S5TeTi3 (space group P31m, trigonal); r2SCAN+D3(BJ); DOS near E_F (about ±0.2 eV) 0.147 states/eV per atom; G_VRH 26.00 GPa; polycrystalline Young's modulus (Hill) 62.82 GPa; second-order elastic constant C11 128.1 GPa; second-order elastic constant C12 24.78 GPa; second-order elastic constant C13 10.00 GPa
Ca2Se3Y (space group P-3m1, trigonal); r2SCAN+D3(BJ)-ATM; DOS near E_F (about ±0.2 eV) 0.234 states/eV per atom
Au5Cd (space group P-62m, hexagonal); OFR2; DOS near E_F (about ±0.2 eV) 0.277 states/eV per atom
Cd4Sb2Te (space group I4/mmm, tetragonal); BEEF-vdW; DOS near E_F (about ±0.2 eV) 0.740 states/eV per atom
Ru4TaW4 (space group I4/mmm, tetragonal); PBEsol; DOS near E_F (about ±0.2 eV) 1.014 states/eV per atom; G_VRH 96.00 GPa; polycrystalline Young's modulus (Hill) 259.9 GPa; second-order elastic constant C11 379.6 GPa; second-order elastic constant C12 254.9 GPa; second-order elastic constant C13 241.9 GPa
BaCu3O4 (space group Cmmm), -1.5% uniaxial strain along [100]; r2SCAN (remark: doubtful: the run may have ended in a false, metastable or unconverged electronic or spin state); DOS near E_F (about ±0.2 eV) 0.370 states/eV per atom; highest spin magnetic moment among all atomic sites 0.000 μB; strain energy per atom 43.15 meV atom⁻¹; uniaxial stress (+ tensile, − compressive) -2.553 GPa
TiAl3-type InPd3; r2SCAN+rVV10; DOS near E_F (about ±0.2 eV) 0.385 states/eV per atom; mean carrier speed at the Fermi energy 6.813 10⁵ m/s
Ge2NpRh2 (space group I4/mmm, tetragonal), under biaxial strain of +1% in the (110) plane; PBEsol; DOS near E_F (about ±0.2 eV) 1.817 states/eV per atom; near-E_F spin polarization 75.05 %; highest spin magnetic moment among all atomic sites 3.651 μB; strain energy per atom 3.156 meV atom⁻¹; mean biaxial stress (tension positive) 3.027 GPa
AsSU (space group P4/nmm, tetragonal); r2SCAN+SOC; DOS near E_F (about ±0.2 eV) 0.934 states/eV per atom; highest spin magnetic moment among all atomic sites 2.234 μB; largest magnitude of the atomic orbital moment μ_L 1.358 μB; vs observed: ordered moment 1.2 μB (ZrSiS type, for U)
Al3Cu2Rh (space group P4/mmm, tetragonal); LDA; DOS near E_F (about ±0.2 eV) 0.350 states/eV per atom
SrO4 (space group P2/m); rev-vdW-DF2; DOS near E_F (about ±0.2 eV) 1.218 states/eV per atom
ZrSnS2Te2 (space group P-3m1); HSE06+D3(BJ); DOS near E_F (about ±0.2 eV) 0.143 states/eV per atom
Al5Ni4Ta (space group P4/mmm, tetragonal), (001) biaxial strain, ε_∥ = +1.5%, ε_⊥ = 0; rMS-RPBEl; DOS near E_F (about ±0.2 eV) 0.419 states/eV per atom; strain energy per atom 6.372 meV atom⁻¹; mean biaxial stress (tension positive) 5.323 GPa
Ge4Pd3Ru (space group Pm, monoclinic), under biaxial strain of +3% in the (001) plane; TASK; DOS near E_F (about ±0.2 eV) 0.379 states/eV per atom
AlLaZn (space group P63mc, hexagonal), [11-20], [1-100] shear strain component = +1.12%; r2SCAN (remark: doubtful: the average over energy may be far from the value at the Fermi level itself, and can even change the other way); DOS near E_F (about ±0.2 eV) 0.146 states/eV per atom
Nb2Pd7 (space group C2/m, monoclinic); PBEsol (remark: doubtful: it relaxed to a cell whose proportions differ from the given one's by over 8%); DOS near E_F (about ±0.2 eV) 0.629 states/eV per atom
C4GeSi5 (space group Imm2, orthorhombic); r2SCAN; DOS near E_F (about ±0.2 eV) 0.074 states/eV per atom
3R-Se2Ta (space group R3m, rhombohedral), pressurized to 4 GPa; HSE06+D3(BJ); DOS near E_F (about ±0.2 eV) 0.588 states/eV per atom; mean carrier speed at the Fermi energy 3.798 10⁵ m/s
Cs2I6KV (space group Fm-3m, cubic); LDA (remark: doubtful: the average over energy may be far from the value at the Fermi level itself, and can even change the other way); DOS near E_F (about ±0.2 eV) 0.761 states/eV per atom
Nb4Ta3 (space group R3m, rhombohedral); r2SCAN; DOS near E_F (about ±0.2 eV) 1.353 states/eV per atom
NbSe4Zr (space group P2/m, monoclinic), under uniaxial strain of +3% in the [001] direction; GFN1-xTB (tight binding) (remark: doubtful: it relaxed to a cell whose proportions differ from the given one's by over 8%); DOS near E_F (about ±0.2 eV) 1.265 states/eV per atom; strain energy per atom 3.774 meV atom⁻¹; uniaxial stress (+ tensile, − compressive) 1.839 GPa
GaNi2Y (space group P63/mmc, hexagonal); HSE06; DOS near E_F (about ±0.2 eV) 0.408 states/eV per atom
CoIn5Y (space group P4/mmm, tetragonal), under uniaxial strain of +2.4% in the [001] direction; r2SCAN; DOS near E_F (about ±0.2 eV) 0.350 states/eV per atom; strain energy per atom 4.184 meV atom⁻¹; uniaxial stress (+ tensile, − compressive) 2.431 GPa
CaFeP2Ru (space group I-4m2, tetragonal); vdW-DF2; DOS near E_F (about ±0.2 eV) 0.466 states/eV per atom